DFT-LDA predicts that Al<sub>7</sub>As<sub>2</sub>Sb<sub>5</sub> (R3m) has an average electron effective mass of 0.12 mₑ.
SCAN predicts that MgAl<sub>2</sub>SnO<sub>6</sub> (R32) has an average electron effective mass of 0.36 mₑ.
Experiment gives unstrained BP (zincblende, F-43m) an electron mass of 0.67 m_e (300 K). DFT (PBE) predicts that wurtzite boron monophosphide (biaxially strained by +1% in the (0001) plane, cell otherwise fixed) (remark: doubtful) has an average electron effective mass of 0.32 mₑ.
DFT (PBE) predicts that MgHfSi<sub>2</sub>O<sub>7</sub> (C2) (biaxially strained by +2.4% in the (010) plane, cell otherwise fixed) has an average electron effective mass of 0.51 mₑ.
DFT (PBEsol) predicts that CdZnSi2O6 (R3) has an average electron effective mass of 0.32 mₑ.
DFT (PBEsol) gives Lu<sub>2</sub>Si<sub>2</sub>O<sub>7</sub> (lutetium disilicate) (Fd-3m) (-1% axial strain in the [110] direction) (remark: doubtful) an average electron effective mass of 1.75 mₑ.
r2SCAN meta-GGA gives Sr3HfPb2O9 (Cmmm) an average electron effective mass of 0.22 mₑ.
DFT-LDA predicts that TiSiC2 (P3m1) (+2% biaxial strain in the (0001) plane, other dimensions held) has an average electron effective mass of 0.85 mₑ.
DFT (PBEsol) gives YSc<sub>2</sub>InN<sub>4</sub> (R-3m) (-3.6% axial strain in the [0001] direction) an average electron effective mass of 0.39 mₑ.
In the lab, unstrained ZnSe (F-43m) shows an electron mass of 0.16 m_e (298 K, density-of-states). r2SCAN meta-GGA gives 6H-zinc(II) selenide (-1.5% axial strain in the [1-100] direction) an average electron effective mass of 0.13 mₑ.
r2SCAN meta-GGA gives ordered Cs<sub>0.75</sub>Rb<sub>1.25</sub>O (R3m) an average electron effective mass of 0.40 mₑ.
mBJ predicts that ScGa<sub>2</sub>In<sub>3</sub>N<sub>6</sub> (C2/m) (+2% axial strain in the [001] direction) has an average electron effective mass of 0.19 mₑ.
r2SCAN+D3(BJ) predicts that ordered Sn<sub>0.25</sub>Si<sub>0.25</sub>Ge<sub>0.5</sub>O<sub>2</sub> (P2/m) (under +3.38% shear between [001] and [010]) (remark: doubtful: the differences between the cells may be largely numerical noise or rounding) has an average electron effective mass of 0.26 mₑ.
DFT-LDA gives Na<sub>2</sub>AgBi<sub>3</sub>S<sub>6</sub> (C2/m) (ε<sub>biax</sub> = -1% in the (001) plane) an average electron effective mass of 0.21 mₑ.
DFT (PBEsol) gives MgCd<sub>5</sub>Se<sub>5</sub>Te (Cm) an average electron effective mass of 0.07 mₑ.
DFT (PBE) predicts that Mg<sub>4</sub>CBr<sub>4</sub> (I4/mmm) has an average electron effective mass of 0.13 mₑ.
DFT (PBE) predicts that ordered K<sub>0.5</sub>Li<sub>0.5</sub>TaO<sub>3</sub> (R3) has an average electron effective mass of 0.65 mₑ.
In the lab, unstrained CdIn2Te4 (I-4) shows an electron mass of 0.15 m_e (approximate, nearly independent of composition across the CdIn2Se4-CdIn2Te4 alloys, thermoelectric power). DFT (PBEsol) predicts that defect chalcopyrite cadmium indium telluride (I-4) (+1.6% axial strain in the [001] direction) has an average electron effective mass of 0.08 mₑ.
WC gives NaCl-type strontium monoselenide (ε<sub>biax</sub> = +3% in the (001) plane) (remark: doubtful) an average electron effective mass of 0.40 mₑ.
DFT (PBEsol) gives a freestanding sheet of ordered W<sub>0.5</sub>Mo<sub>0.5</sub>O<sub>3</sub> (-2% equibiaxial in-plane strain) an average electron effective mass of 0.36 mₑ.
r2SCAN meta-GGA gives CsKMgSe2 (P-4m2) (at 4.5 GPa) an average electron effective mass of 0.52 mₑ.
DFT (PBE) predicts that ScLuO<sub>3</sub> (R-3c) has an average electron effective mass of 0.64 mₑ.
DFT (PBEsol) predicts that ordered Sr<sub>0.5</sub>Ca<sub>0.5</sub>TiO<sub>3</sub> (I-42m) (under +3% shear between [100] and [001]) has an average electron effective mass of 0.78 mₑ.
DFT (PBEsol) gives CdB<sub>2</sub>ZrO<sub>6</sub> (R-3) (ε<sub>biax</sub> = +2% in the (0001) plane) an average electron effective mass of 0.58 mₑ.